Calculations on CsIrTe₂ (space group P6₃/mmc, #194) with HSE06 yield a minimum optical phonon frequency ω_min at the Γ point (imaginary modes negative) of 24.57 1/cm.